Computed values

[r²SCAN-D4//PBE0-D3(BJ)] gas-phase reaction SeH(hmds) → Se + SiMe3(NHSiMe3), hmds: bis(trimethylsilyl)amido (remark: not checked against measurements): reaction enthalpy at 298 K = 113.1 kJ/mol
[HISS] Ga vacancy near the interface of Al2O3 on GaN(0001), 6.1 Å into the GaN from interface 1, the Ga face, (0001), of GaN against Al2O3, at a site bonded to 4 N, Fermi level at the VBM of GaN, against α-Ga (remark: one site in one model; a broken-symmetry spin state; a hybrid's energy for a metal is a doubtful reference; not checked against measurements): formation energy (charge +1) = 6.77 eV
[HSE06 on r²SCAN geometries] ZnO (P63mc) with B on 2.78% of the Zn sites (1.2×10²¹ cm⁻³), periodic array of neutral dopants, at the undoped r2SCAN lattice, no spin-orbit coupling (remark: this method missed its lab check): rise of the absorption edge (undoped host with as many electrons in rigid bands) = 1.320 eV, optical effective mass (undoped host with as many electrons in rigid bands) = 0.447 m_e, unscreened plasma energy (undoped host with as many electrons in rigid bands) = 1.90 eV
[transition-state theory on rev-vdW-DF2//r²SCAN+rVV10] Mo(110) (clean surface), reaction Mo(PhEt)2 → C16H19Mo* + H* (by C-H scission; Mo(PhEt)2 = bis(ethylbenzene)molybdenum) at a full inhibitor layer of ethanol (bound by EtOH → C2H5O* + ½ H2; 5.9 per nm²), 1.54 nm² cell, gas at 10 Pa (remark: not checked against measurements; an unconfirmed saddle; assumes that the H is carried off; with estimated vibrations): log10 of the net rate per site in s⁻¹, ignoring competing reactions (150 °C) = -9.8, log10 of the net rate per site in s⁻¹, ignoring competing reactions (250 °C) = -8.4, log10 of the net rate per site in s⁻¹, ignoring competing reactions (350 °C) = -7.4
[HISS] vacant O site near the boundary between non-crystalline Al2O3 and non-crystalline In3GaZn2O8, 6.8 Å into the amorphous In3GaZn2O8 from interface 1, at a site bonded to 1 Ga + 1 In + 2 Zn (remark: one site in one model; a metastable level in HSE06; the glass itself may hold the carrier; includes a wider rearrangement of the stack; not converged with the cell's size; the same calculation in HSE06 missed its lab check): transition level above valence band of amorphous In3GaZn2O8 (+1/0) = 2.53 eV
[transition-state theory on CCSD(T)//PBE0-D3(BJ) with Lindemann falloff] the gas-phase reaction CH3C(CH3)C(CH3)CH3 → dmbd + H2, dmbd: 2,3-dimethylbutadiene (remark: the same calculation in ωB97M-V missed its lab check on main-group rates): log10 of the rate constant in s⁻¹ (300 °C, in 100 Pa of N2) = -11.5
[DFT-r2SCAN] a-InGaZnO4 (low density, 4.75 g/cc), O atom (bonded to 4 Zn; 3.56 Å from the defect) at interstitial H (charge -1; as a hydroxyl; nearest metals Zn at 2.6 Å, Zn at 2.6 Å, In at 2.7 Å, Ga at 2.8 Å and Ga at 3.1 Å) (remark: not checked against measurements; a learned potential made the glass; metals trap two of the electrons, and in HSE06 such forms are almost never as stable as charge +1; without the cell's charged background, about 0.2 eV higher per unit of positive charge; with the core hole its sign may differ): initial-state O 1s binding-energy shift (relative to its element's mean in the defect-free film) = -0.27 eV, initial-state O 1s binding-energy shift (relative to the same atom without the defect) = -0.17 eV
[LC-ωPBE-D3(BJ)/SMD//B3LYP-D4 with no outer waters and a literature proton hydration energy] aqueous-phase conversion of [AlF2(H2O)4]⁺ to [AlF2(OH)(H2O)3] with release of H⁺ (remark: the same calculation in ωB97M-V/SMD missed its lab check; the method's mean absolute error on like measurements is 4.1 log units): pKa at 25 °C = 6.6
[LAK on r²SCAN geometries] In-Ga-Zn oxide (amorphous, 2:1:3 metal atomic ratio), O atom (bonded to 2 In, 1 Ga and 1 Zn; 3.08 Å from the defect) at interstitial H (charge -1; as a hydroxyl; nearest metals Zn at 2.4 Å, Ga at 2.5 Å, In at 2.7 Å, In at 2.7 Å and In at 2.7 Å) (remark: such values missed their lab check; a learned potential made the glass; metals trap two of the electrons, and in HSE06 such forms are almost never as stable as charge +1; includes a lasting rearrangement of the glass): quadrupole coupling C_Q of ¹⁷O = -2.13 MHz
[B2GP-PLYP-D3(BJ)//ωB97X-D3(BJ)] gas-phase dissociative ionization e⁻ + TaF5(NMe3) → TaF5 + NMe3⁺ + 2 e⁻ (remark: not checked against measurements): thermochemical threshold energy at 0 K = 9.26 eV
[ωB97M-V//ωB97X-D3(BJ)] the gas-phase dissociation Mn(CO)5⁺ → Mn(CO)4⁺ + CO (remark: not checked against measurements; far from the other functionals; a ground state's spin is unsure): dissociation energy at 0 K = 1.10 eV
[ωB97M-V//ωB97X-D3(BJ)] gas-phase dissociative electron attachment e⁻ + SiMe(OH)3 → Si(OH)3 + CH3⁻ (remark: not checked against measurements): thermochemical threshold energy at 0 K = 4.16 eV
[r²SCAN+rVV10] a shorted capacitor of polar (Pca21) Hf0.5Zr0.5O2 (001) between Mo(110) electrodes, 8 cation planes thick, ordered alloy, bcc Mo strained to fit the film, abrupt single-domain model, polarization counted from cubic fluorite, with 1/2 F added for each outermost cation at its top interface, polarized toward the top interface (remark: not checked against measurements): out-of-plane zero-field polarization of the structure in the film's middle (counted from cubic fluorite) = 56.8 μC/cm², electric displacement field in the film's middle = 57.0 μC/cm², out-of-plane strain in the film's middle (relative to the bulk at the same in-plane lattice) = -0.1 %, mean out-of-plane polar cation-anion offset in the bulk = 0.29 Å
[r²SCAN+rVV10] polar orthorhombic (Pca21) HfO2 with Al on 12.5% of the cation sites, Si on 6.25% of the cation sites and compensating vacancies on 3.12% of the O sites, stress-free, one quasi-random Hf26Al4Si2O62 cell: volume per cation site = 32.57 Å³, mean polar displacement of the anions from their fluorite sites = 0.175 Å
[RPBE ΔSCF on r²SCAN+rVV10 geometries] gaseous (2,4-dimethylpentadienyl)(ethylcyclopentadienyl)ruthenium (Ru(EtCp)(dmpd)), C atom (bonded to 3 C and Ru; C-C 1.43 to 1.50 Å, C-Ru 2.15 Å; one of 2 alike), isolated molecule (remark: its lab check passed, but lacked some of these elements): core-level C 1s binding energy (from the vacuum level, calibrated to one measured line) = 290.11 eV, core-level C 1s binding-energy shift (relative to C bonded to 4 H in gaseous CH4) = -0.73 eV
[r²SCAN with a full core hole] amorphous In-Ga-Zn oxide (In:Ga:Zn = 2:1:2), random O atom, defect-free (remark: such values missed their lab check; a learned potential made the glass): scatter (1σ) of the centroid of the O K-edge absorption (over 32 sites) = 0.29 eV, centroid of the O K-edge absorption (over 528 to 548 eV, with 1 eV broadening, calibrated to ZnO's measured peak, mean over the 4 sites where it's bonded to 2 Ga and 1 Zn) = 538.79 eV, centroid of the O K-edge absorption (over 528 to 548 eV, with 1 eV broadening, calibrated to ZnO's measured peak, mean over the 3 sites where it's bonded to 1 Ga and 3 Zn) = 538.63 eV, centroid of the O K-edge absorption (over 528 to 548 eV, with 1 eV broadening, calibrated to ZnO's measured peak, mean over the 5 sites where it's bonded to 2 In and 2 Zn) = 538.36 eV, centroid of the O K-edge absorption (over 528 to 548 eV, with 1 eV broadening, calibrated to ZnO's measured peak, mean over the 4 sites where it's bonded to 3 In and 1 Zn) = 538.28 eV, centroid of the O K-edge absorption (over 528 to 548 eV, with 1 eV broadening, calibrated to ZnO's measured peak, mean over the 4 sites where it's bonded to 1 In, 1 Ga and 1 Zn) = 538.54 eV